DFT results

NbMoN2 (Pmma), neutral vacant Nb site, 32-atom cell by hybrid DFT (HSE06) → near-Fermi-level density of states (DOS, window half-width ≈ 0.4 eV) 0.329 states/eV per atom
LaCuIn (P31m), Ga substituting for In, 1 in 9 by DFT (r2SCAN) → substitution energy 0.11 eV
(100)-oriented Cu2ZnO3 surface (Pmmn), 3.9 Å film by hybrid DFT (HSE06) → conduction band minimum below the vacuum level 5.00 eV
Y3Sc2, (001) slab, about 8 Å thick ({11-21} on the underlying hexagonal axes), with La for the outermost Sc by DFT-LDA → near-Fermi-level density of states (DOS, window half-width ≈ 0.2 eV) 1.766 states/eV per atom
TaNbP2 (C2), Ti substituting for Ta (site 2 of 2), 16.7% Ti by DFT-LDA → calculated occupied-unoccupied gap 0.000 eV
InGaAl2P4 (Pmm2), substitutional Si on the Ga site, 1 in 4 by DFT (PBEsol) → substitution energy 1.27 eV
Cs2NiCl5 (I4mm) by hybrid DFT (HSE06) → ΔHf -1.50 eV atom⁻¹
TaTe2 (P-6m2), 2D form, 2 layers by rVV10 → near-Fermi-level density of states (DOS, window half-width ≈ 0.2 eV) 0.949 states/eV per atom
8H-SiC, substitutional Zn on the Si site (site 4 of 4), 12.5% Zn by GFN1-xTB (tight binding) → calculated widest band gap in the vicinity of the Fermi level 1.648 eV, calculated occupied-unoccupied gap 0.000 eV [measured: undoped SiC (8H, P63mc): band gap = 2.86 eV (indirect, exciton gap)]
CoPdNi4 (C2/m) by DFT (r2SCAN) → net spin moment 0.85 Bohr magnetons per atom
(100)-oriented CaAg2GeS4 surface (I222), 13.5 Å film by hybrid DFT (HSE06) → conduction band minimum below the vacuum level 4.45 eV
Mg2MnSe3 (Imm2) by PET-OMat-S+D3(BJ) (machine-learned potential) (remark: not the ground state) → volume per atom 25.3 Å^3/atom
SrAsP2 (P-1) by DFT (r2SCAN) → arithmetic mean of the Voigt and Reuss shear moduli 27.75 GPa, E_VRH 69.91 GPa, Poisson's ratio (Voigt–Reuss–Hill average) 0.259, longitudinal wave velocity of the polycrystalline aggregate 4.662 km s⁻¹, polycrystalline transverse sound velocity 2.658 km s⁻¹, θD^el 306.1 K
(11-20)-oriented Cr4ZnC2P surface (P-6m2), 5.7 Å film by DFT-LDA → net spin moment 0.37 Bohr magnetons per atom
Ba2CdAs2 (Ibam) by PBEsol+D3(BJ) (remark: doubtful: it includes the strain energy of another functional's geometry) → ΔHf -0.98 eV atom⁻¹
Cu2GeS3 (Imm2), substitutional Si on the S site (next to 2 Cu and 2 Ge), 1 in 15 by DFT (PBEsol) → near-Fermi-level density of states (DOS, window half-width ≈ 0.4 eV) 0.243 states/eV per atom
ZnInNO (Pca2_1) by hybrid DFT (HSE06) → calculated widest band gap in the vicinity of the Fermi level 1.353 eV, calculated occupied-unoccupied gap 1.353 eV
(010)-oriented Ga4N3As surface (Cm), 5.0 Å film by DFT (r2SCAN) → E_surf 0.90 J/m2
Ag5Cu3 (R-3m) by BEEF-vdW → near-Fermi-level density of states (DOS, window half-width ≈ 0.4 eV) 0.288 states/eV per atom
(010)-oriented In3Ga2As3Sb2 surface (Imm2), 4.3 Å film by DFT (PBEsol) → conduction band minimum below the vacuum level 4.18 eV
Ag4MnCoAl2S8 (C2) by DFT (r2SCAN) → average distance from Mn to its 4 nearest neighbors 2.333 Å, average distance from Co to its 4 nearest neighbors 2.256 Å
TiCuAl (I4mm), Au substituting for Cu, 1 in 9 by hybrid DFT (HSE06) → substitution energy -0.54 eV
(100)-oriented CoNiCu surface (P4/nmm), 3.7 Å film by DFT (r2SCAN) → E_vac − EF 4.29 eV
Ni2AuSn4 (R-3m), (11-20) surface, 8.4 Å film by SevenNet-0 (machine-learned potential) → E_surf 0.58 J/m2